InGaZnO4 (amorphous), O atom (bonded to 2 Ga and 1 Zn; 3.51 Å from the defect) at an O vacancy (charge 0; the missing O was bonded to 2 In, 1 Ga and 1 Zn; nearest metals Ga at 1.4 Å, In at 2.0 Å, Zn at 2.5 Å, In at 2.7 Å and Zn at 3.2 Å) / r2SCAN meta-GGA (remark: not checked against measurements; a learned potential made the glass; with the core hole its sign may differ) / initial-state ΔBE(O 1s) vs. the O mean in the defect-free film: 0.13 eV / change in the atom's initial-state O 1s binding energy on introducing the defect: 0.06 eV